crystal & space group & system & theory & result \\
\hline
(0001)-oriented Hf5Al3N surface & P63/mcm, no. 193 & terminated by half a layer of Hf2N over Hf3Al3 & DFT-r2SCAN & outer atoms move out from slab middle (Hf) 0.08 Å; outer atoms move out from slab middle (N) -0.44 Å \\
(101)-oriented La2Bi surface & I4/mmm, no. 139 & terminated by half a layer of La over La and Bi & r²SCAN+rVV10 & outer atoms move out from slab middle (La) 0.06 Å \\
(100)-oriented TiPtSi surface & Pnma, no. 62 & terminated by Ti over Pt & DFT-r2SCAN & outer atoms move out from slab middle (Ti) -0.34 Å \\
(100)-oriented Rh2Sn surface & Pnma, no. 62 & terminated by Rh over Rh and Sn & DFT-r2SCAN & outer atoms move out from slab middle (Rh) -0.26 Å \\